Calculated properties

r2SCAN meta-GGA predicts that neutral V_{Se} (site 2 of 2) in Sc₂Se₃ in C2/c, monoclinic (30-atom supercell, Se-rich conditions) has a formation energy of 3.96 eV.

PET-OMAD-S (machine-learned potential) predicts that neutral Irᵢ in Sc₃Ir₂Ga₃ in P31m, trigonal (relative to the pure elements, supercell of 24 atoms) has a formation energy of -1.52 eV.

DFT-LDA gives neutral Nᵢ in Ti₄InSbN₂ in P6̄m2, hexagonal (relative to the pure elements, supercell of 32 atoms) (remark: doubtful: it includes the strain energy of another functional's geometry) a formation energy of -0.74 eV.

r2SCAN meta-GGA predicts that neutral V_{Pd} in Zr₄PdAu in P4/mmm, tetragonal (relative to the pure elements, supercell of 24 atoms) has a formation energy of 2.28 eV.

HSE06 hybrid DFT gives neutral V_{S} in a sheet of SiS (48-atom supercell, Si-rich conditions) (remark: doubtful: it includes the strain energy of another functional's geometry) a formation energy of 1.36 eV.

r2SCAN+D3(BJ) gives neutral V_{Ag} in AgBiSBr₂ in Cmcm, orthorhombic (relative to the pure elements, supercell of 30 atoms) a formation energy of 0.73 eV.

HSE06 hybrid DFT gives neutral Nb_{Hf} (site 2 of 3) in Hf₃Ta₄NbC₈ in Cm, monoclinic (relative to the pure elements, supercell of 48 atoms) (remark: doubtful: it includes the strain energy of another functional's geometry) a formation energy of 0.85 eV.

MACE-MPA-0 (machine-learned potential) predicts that a neutral O vacancy (site 2 of 3) in NbTi3O8 in Immm (36-atom cell, from the pure elements) has a formation energy of 5.06 eV.

GGA-PBEsol predicts that neutral Oᵢ in SrCuTeO₆ in P312, trigonal (relative to the pure elements, supercell of 27 atoms) (remark: doubtful) has a formation energy of 0.83 eV.

BEEF-vdW gives neutral V_{Zr} (site 1 of 2) in Zr₄SnC₂Sb in P6̄m2, hexagonal (relative to the pure elements, supercell of 32 atoms) (remark: doubtful) a formation energy of 3.77 eV.

r2SCAN-L predicts that a neutral Sr interstitial in SrAl2As2 in P63/mmc (40-atom cell, from the pure elements) (remark: doubtful: it includes the strain energy of another functional's geometry) has a formation energy of 0.78 eV.

r2SCAN+D4 predicts that neutral V_{P} (site 5 of 5) in Ga₈P₅As₃ in R3m, rhombohedral (relative to the pure elements, supercell of 48 atoms) (remark: doubtful: it includes the strain energy of another functional's geometry) has a formation energy of 3.98 eV.

r2SCAN meta-GGA predicts that neutral V_{Sn} in Au₅Sn₂Sb₂ in C2/m, monoclinic (relative to the pure elements, supercell of 27 atoms) has a formation energy of 0.58 eV.

DFT-LDA gives a neutral La-on-Te antisite (next to 4 Ca and 2 La) in CaLa4Te5 in I4/mmm (50-atom cell, from the pure elements) (remark: doubtful: it includes the strain energy of another functional's geometry) a formation energy of 5.78 eV.

GGA-PBEsol gives neutral V_{Te} (site 1 of 3) in a sheet of Sb₄Se₃Te₃ (relative to the pure elements, supercell of 20 atoms) a formation energy of 1.32 eV.

r2SCAN+rVV10 predicts that a neutral Al vacancy in TaFe2Al in P4/mmm (32-atom cell, from the pure elements) has a formation energy of 5.15 eV.

r2SCAN+D3(BJ)-ATM predicts that neutral V_{Ga} in CdGa₂SiO₆ in P3̄m1, trigonal (relative to the pure elements, supercell of 40 atoms) has a formation energy of 8.66 eV.

SevenNet-l3i5 (machine-learned potential) predicts that a neutral Sn interstitial in Zr6PdSn2 in P31m (27-atom cell, from the pure elements) has a formation energy of 1.64 eV.

DFT-LDA gives a neutral Se vacancy (next to 2 Cr, 1 Ga and 1 Zn) in Zn2Cr3GaSe8 in R-3m (28-atom cell, from the pure elements) (remark: not the ground state; doubtful: it includes the strain energy of another functional's geometry) a formation energy of 2.82 eV.

SevenNet-l3i5 (machine-learned potential) predicts that a neutral O interstitial in La5Ru2Sn in Fmmm (32-atom cell, from the pure elements) has a formation energy of -4.96 eV.

MACE-MPA-0 (machine-learned potential) predicts that neutral Nᵢ in Au₅Ag in P4/mmm, tetragonal (24-atom supercell, Ag-rich conditions) has a formation energy of 3.79 eV.

HSE06 hybrid DFT predicts that neutral V_{S} (site 3 of 3) in WSn₃S₅Se₃ in Cm, monoclinic (relative to the pure elements, supercell of 24 atoms) (remark: doubtful: it includes the strain energy of another functional's geometry) has a formation energy of -0.87 eV.

r2SCAN meta-GGA predicts that neutral V_{H} (site 1 of 2) in Li₂H₄O₂BrI in Pmm2, orthorhombic (relative to the pure elements, supercell of 40 atoms) (remark: doubtful: the cell isn't fully relaxed) has a formation energy of 2.26 eV.

HSE06 hybrid DFT predicts that neutral S_{Pb} (next to 4 S and 2 Se) in Pb₄S₃Se in Cmmm, orthorhombic (relative to the pure elements, supercell of 32 atoms) (remark: doubtful: it includes the strain energy of another functional's geometry) has a formation energy of 2.72 eV.